Crystal & Symmetry & Theory & Result \\
\hline
NH4FeBr3 & P1 & r2SCAN+U+rVV10 & 45 component of the elastic stiffness tensor in Voigt notation 0.4 GPa; 46 component of the elastic stiffness tensor in Voigt notation 0.6 GPa; 56 component of the elastic stiffness tensor in Voigt notation 0.6 GPa \\
K5GaI6 & C2/m & r2SCAN+rVV10 & gallium electric field gradient (Vzz) -0.087 ×10²¹ V/m²; Ga quadrupolar asymmetry parameter ηQ 0.26; magnitude of the Ga quadrupole coupling constant 0.360 MHz; highest pure quadrupole resonance frequency of gallium 0.182 MHz \\
KF·2H2O & Pmc21 & r2SCAN+rVV10 & intralayer electron effective mass 0.57 m_0; electron density-of-states effective mass 0.56 m_0; conduction band effective density of states Nc at 300 K 1.1e+19 per cm³; energy separation between the two lowest conduction bands 1.83 eV; mh 6.9 m_0; effective mass of holes within the layers 5.8 m_0 \\
RbSc5S8 & C2/m & r2SCAN & shortest Sc–S bond length 2.50 Å; shortest Rb–S bond length 3.50 Å \\
Hf2RhAu & C2/m & r2SCAN & lightness (L*) 77; CIE a* 2; CIELAB yellow-blue coordinate b* 8; C* (CIELAB color) 9 \\
KAgSeO4 & P31c & r2SCAN + SOC & r²SCAN energy gap with spin-orbit interaction 2.39 eV \\
Ba3In2NpO9 & P-3m1 & r2SCAN & formation enthalpy -2.8 eV atom⁻¹ \\
Li3Ta7O19 & P63/m & r2SCAN & band gap pressure coefficient 17.0 meV/GPa; calculated band-gap deformation potential dE_g/d ln V -3.40 eV; calculated aV (lowest direct gap) -4.72 eV; bulk modulus B 201 GPa \\
TiTa5W6 & Immm & r2SCAN & unscreened Drude plasma energy 7.00 eV; minimum unscreened plasma energy over polarizations 6.61 eV; lowest plasmon energy 23.92 eV; −ε′/ε″ (633 nm) 0.15; solar-weighted absorptance of an optically thick sample 35 %; daylight transmission at 10 nm thickness 29 % \\
K4OBrCl & Cmcm & r2SCAN+rVV10 & electron band mass 0.46 m_0 \\
YHfRh & Imma & r2SCAN & N(EF) with SOC 0.79 per eV per atom; binding energy per atom relative to free atoms (SOC included) 5.71 eV atom⁻¹ \\
Ba3Fe2ZrO9 & P-3m1 & r2SCAN+U & net magnetization 0.5 μB per atom \\